DFT results

formula	symmetry	system	theory	remark	overall reaction energy per atom removed [eV]
amorphous HfOF2	-	reaction Hf* + 4 F* + 2 SiBr4(g) → Hf vacancy + HfF2Br2(g) + 2 SiFBr3(g) at a top Hf atom (originally bonded to 6 F), 1.39 nm² cell	rev-vdW-DF2//r2SCAN+rVV10	r2SCAN+rVV10 missed its lab check on which materials etch; one site of one small amorphous model	1.73
(001) SnF₄	-	reaction Sn* + 4 F* + 3 CH3SH(g) → Sn vacancy + SnF(SCH3)3(g) + 3 HF(g) at a top Sn atom (originally bonded to 6 F), 1.65 nm² cell	rev-vdW-DF2//r2SCAN+rVV10	r2SCAN+rVV10 missed its lab check on which materials etch	2.58
bulk ZrF4	C2/c	etch reaction ZrF4(s) + 4 CF3COOH(g) → Zr(CF3COO)4(g) + 4 HF(g)	HSE06-D3(BJ)//r2SCAN+rVV10	only r2SCAN+rVV10 has a lab check's verdict	3.18
amorphous-phase AlF₃	-	reaction Al* + 3 F* + 3 Hhfac(g) → Al vacancy + Al(hfac)3(g) + 3 HF(g) at a top Al atom (originally bonded to 5 F), 1.39 nm² cell	r2SCAN+rVV10	this method missed its lab check on which materials etch; one site of one small amorphous model	2.84
fluorinated m-HfO₂(1̄11) with 18.3 F/nm²	-	reaction Hf* + 4 F* + 2 NH3(g) → Hf vacancy + HfF2(NH2)2(g) + 2 HF(g) at a top Hf atom (originally bonded to already come out onto the surface, 6.3 Å from its site, and has 6 F), in a rebuilt form of the surface, 1.31 nm² cell	rev-vdW-DF2//r2SCAN+rVV10	r2SCAN+rVV10 missed its lab check on which materials etch; the surface has many rebuilt forms, and lower ones may exist; the surface is metastable, as it has a lower form	4.57
(101) facet of anatase TiO₂, fluorinated with 10.3 F per nm²	-	reaction Ti* + 4 F* + 3 SiCl4(g) → Ti vacancy + TiFCl3(g) + 3 SiFCl3(g) at a top Ti atom (originally bonded to 4 O and 2 F), 1.16 nm² cell	HSE06-D3(BJ)//r2SCAN+rVV10	r2SCAN+rVV10 missed its lab check on which materials etch	2.84
amorphous Al₂O₃ with 7.2 F/nm²	-	reaction Al* + 3 F* + HI(g) → Al vacancy + AlF2I(g) + HF(g) at a top Al atom (originally bonded to 2 O and 2 F), 1.11 nm² cell	HSE06-D3(BJ)//r2SCAN+rVV10	r2SCAN+rVV10 missed its lab check on which materials etch; one patch of a glass that a learned potential made; the surface is metastable, as it has a lower form	3.43
(100) HfF₄	-	reaction Hf* + 4 F* + CH4(g) → Hf vacancy + HfF3(CH3)(g) + HF(g) at a top Hf atom (originally bonded to 6 F), 1.52 nm² cell	ωB97M-V//r2SCAN+rVV10	r2SCAN+rVV10 missed its lab check on which materials etch	5.89
HfO₂ in its bulk form	P21/c	etch reaction HfO2(s) + 4 Hhfac(g) → Hf(hfac)4(g) + 2 H2O(g)	rev-vdW-DF2//r2SCAN+rVV10	only r2SCAN+rVV10 has a lab check's verdict	-0.57
La₂O₃ in its bulk form	P-3m1	etch reaction 1/2 La2O3(s) + 3 Hhfac(g) → La(hfac)3(g) + 1.5 H2O(g)	HSE06-D3(BJ)//r2SCAN+rVV10	only r2SCAN+rVV10 has a lab check's verdict	-0.67
NiCl₂ in its bulk form	R-3m	etch reaction NiCl2(s) + 2 HCOOH(g) → Ni(HCOO)2(g) + 2 HCl(g)	HSE06-D3(BJ)//r2SCAN+rVV10	only r2SCAN+rVV10 has a lab check's verdict; another spin state is close in energy	3.01
ScF3(100) at its fivefold site	-	reaction Sc* + 3 F* + 2 Si(CH3)3(OCH3)(g) → Sc vacancy + ScF(OCH3)2(g) + 2 SiF(CH3)3(g) at a top Sc atom (originally bonded to 5 F), 1.62 nm² cell	r2SCAN+rVV10	this method missed its lab check on which materials etch; the vacancy's form may be peculiar to r2SCAN+rVV10	5.36
fluorinated monoclinic ZrO2(-111), with 18.0 F per nm²	-	reaction Zr* + 4 F* + NH3(g) → Zr vacancy + ZrF4(NH3)(g) at a top Zr atom (originally bonded to already come out onto the surface, 6.4 Å from its site, and has 6 F), in a rebuilt form of the surface, 1.33 nm² cell	rev-vdW-DF2//r2SCAN+rVV10	not checked against measurements; the surface has many rebuilt forms, and lower ones may exist; the surface is metastable, as it has a lower form	1.08
CoCl₂ in its bulk form	R-3m	etch reaction CoCl2(s) + 2 HBr(g) → CoBr2(g) + 2 HCl(g)	r2SCAN+rVV10	-	2.03
PdCl₂ in its bulk form	Pnnm	etch reaction PdCl2(s) + 2 CO(g) → PdCl2(CO)2(g)	r2SCAN+rVV10	-	-0.37
fluorinated wurtzite ZnO(101̄0) with 11.9 F/nm²	-	reaction Zn* + 2 F* + Hacnac(g) → Zn vacancy + ZnF(acnac)(g) + HF(g) (acnac = 4-iminopent-2-en-2-olate) at a top Zn atom (originally bonded to 4 F and 1 O), 1.34 nm² cell	r2SCAN+rVV10	this method missed its lab check on which materials etch; the surface is metastable, as it has a lower form	2.15
sixfold-coordinated site on GaF₃(011̄2)	-	reaction Ga* + 3 F* + CH4(g) → Ga vacancy + GaF2(CH3)(g) + HF(g) at a top Ga atom (originally bonded to 6 F), 2.01 nm² cell	HSE06-D3(BJ)//r2SCAN+rVV10	r2SCAN+rVV10 missed its lab check on which materials etch	4.56
β-ZrF4(100)	-	reaction Zr* + 4 F* + 4 Hhfac(g) → Zr vacancy + Zr(hfac)4(g) + 4 HF(g) at a top Zr atom (originally bonded to 6 F), 1.54 nm² cell	r2SCAN+rVV10	this method missed its lab check on which materials etch	2.84
bare Cu2O(111)	-	reaction Cu* + Hhfac(g) → Cu vacancy holding 1 H + Cu(hfac)(g) at a top Cu atom (originally bonded to 1 O), 1.24 nm² cell	rev-vdW-DF2//r2SCAN+rVV10	r2SCAN+rVV10 missed its lab check on which materials etch; its electronic state is in doubt	1.33
MnCl₂ in its bulk form	R-3m	etch reaction MnCl2(s) + PMe3(g) → MnCl2(PMe3)(g)	RPBE//r2SCAN+rVV10	only r2SCAN+rVV10 has a lab check's verdict	0.05
(101̄4) MgCl₂	-	reaction Mg* + 2 Cl* + Hhfac(g) → Mg vacancy + MgCl(hfac)(g) + HCl(g) at a top Mg atom (originally bonded to 5 Cl), 1.56 nm² cell	RPBE//r2SCAN+rVV10	r2SCAN+rVV10 missed its lab check on which materials etch	1.44
fluorinated rutile SnO2(110), with 9.3 F per nm²	-	reaction Sn* + 4 F* + Hhfac(g) → Sn vacancy + SnF3(hfac)(g) + HF(g) at a top Sn atom (originally bonded to 5 O and 1 F), 1.29 nm² cell	RPBE//r2SCAN+rVV10	r2SCAN+rVV10 missed its lab check on which materials etch; sensitive to the slab's thickness	2.80
CuCl2(001)	-	reaction Cu* + 2 Cl* + 2 HBr(g) → Cu vacancy + CuBr2(g) + 2 HCl(g) at a top Cu atom (originally bonded to 4 Cl), 1.67 nm² cell	rev-vdW-DF2//r2SCAN+rVV10	r2SCAN+rVV10 missed its lab check on which materials etch; a lower magnetic state may exist; its electronic state is in doubt	2.34
(011̄2) InF₃	-	reaction In* + 3 F* + 3 Si(CH3)3(OCH3)(g) → In vacancy + In(OCH3)3(g) + 3 SiF(CH3)3(g) at a top In atom (originally bonded to 6 F), 1.17 nm² cell	rev-vdW-DF2//r2SCAN+rVV10	r2SCAN+rVV10 missed its lab check on which materials etch	3.72